{"formula": "Mg₂InGa", "sg": "No. 225", "xc": "DFT (r2SCAN)", "interband contribution to ε_2 at 3 eV": 9.9, "interband contribution to ε_2 at 5 eV": 1.2}
{"formula": "Ca₃GaSn₁₂", "sg": "No. 123", "xc": "DFT (r2SCAN)", "interband contribution to ε_2 at 3 eV": 8.5, "interband contribution to ε_2 at 5 eV": 3.9}